## Ti₆PtNiSi₈ in Pm, No. 6, neutral titanium vacancy (site 2 of 6), 32-atom cell
HISS results
density of states N(E) averaged over approximately EF ± 0.4 eV: 0.386 states/eV per atom

## Pt₂In₃ in P3̄m1, No. 164, platinum-site manganese, 1 in 12
DFT (PBEsol) results
density of states N(E) averaged over approximately EF ± 0.4 eV: 0.322 states/eV per atom
DOS spin polarization near EF: -19.25 %
M_tot per cell: 3.138 μB
largest local magnetic moment (spin contribution): 3.286 μB

## SrLaZn2Si2 in P-3m1, (11-20) surface, 6.3 Å film
HSE06 hybrid DFT results
computed bandgap: 0.00 eV

## Zr2ZnN in Cmcm, (100) surface, 6.5 Å film
r2SCAN meta-GGA results
remark: doubtful: the cells may differ in a second way, such as a distortion that only some of them made, so their differences needn't come from the stated change
workfunction: 3.40 eV

## MgHgZn₂S₄ in R3m, No. 160, sulfur-site iodine (next to 1 Hg and 3 Mg), 1 in 16
r2SCAN meta-GGA results
lattice parameter a: 3.968 angstrom
lattice constant c: 40.05 angstrom
average nearest-neighbor distance at the 4-coordinate dopant site: 2.921 angstrom
ΔV_atom/V_atom: 4.146 %

## MgY₃O in R3̄m, No. 166, magnesium-site cadmium, 1 in 7
DFT-LDA results
remark: doubtful: it includes the strain energy of another functional's geometry
energy of substitution: -0.79 eV

## In4Ga4P3As5 in P3m1, neutral In-on-As antisite (site 3 of 5), 48-atom cell
HSE03 results
remark: doubtful: the moment doesn't fit the electron count, so bands are partly filled on this k-mesh
computed E_LUMO − E_HOMO: 0.000 eV
M_tot per cell: 1 μB
largest local magnetic moment (spin contribution): 0.157 μB

## Ta₃Nb₈(001) slab in C2/m, No. 12, 6.2 Å film
SOGGA results
workfunction: 3.76 eV

## Ag3Cu7 in Pmmm
PET-OMAD-S (machine-learned potential) results
volume: 12.9 Å^3/atom

## yttrium orthovanadate (YVO₄) in I4₁/amd, No. 141, yttrium-site iridium, 1 in 6
DFT (PBEsol) results
energy of substitution: 10.83 eV

## Cs₂HgClBr₃(100) slab in Immm, No. 71, 13.6 Å film
r2SCAN meta-GGA results
surface energy γ: 0.16 J/m2

## cerium disilicide (CeSi₂) in I4₁/amd, No. 141, silicon-site germanium, 1 in 20
r2SCAN+SOC results
density of states N(E) averaged over approximately EF ± 0.4 eV: 1.906 states/eV per atom